Computed values

| Formula | Space group | System | Theory | Remark | Mean density of states in a window of roughly ±0.2 eV centred on EF [states/eV per atom] |
|---|---|---|---|---|---|
| MoGeSi | I4mm | +2.4% biaxial strain in the (001) plane | AM05 | doubtful: the average over energy may be far from the value at the Fermi level itself, and can even change the other way | 0.111 |